{"formula": "cubic scandium oxide", "case": "Mg–vacancy complex (Mg_{Sc}–V_{O}), charge +1, on the Sc site with 6 O at 2.08 to 2.16 Å", "xc": "r²SCAN", "remark": "such values missed their lab check, which had only other elements", "initial-state Sc 2p binding-energy shift from the perfect crystal (one atom 4.5 Å from the defect's centre) [eV]": 0.35, "initial-state Sc 2p binding-energy shift from the perfect crystal (one atom 5.1 Å from the defect's centre) [eV]": 0.43}